DFT results

r2SCAN+rVV10 run on clean Mo(110), Br atom (bonded to 3 Mo of the surface) of reacted HBr (split into Br (on Mo) and H (on Mo)), surface coverage 0.89 nm⁻² (remark: other products may be lower) finished: shortest bond length Br-Mo (to the surface) = 2.66 Å, longest bond length Br-Mo (to the surface) = 2.70 Å, height above the adsorbate-free surface's top heavy atom = 2.1 Å